First-principles data

Compound	System	Functional	Work function [eV]
Ni2GeSi	slab cut parallel to the (100) plane, around 9 angstroms thick, outermost germanium swapped out for platinum	GGA-PBEsol	5.16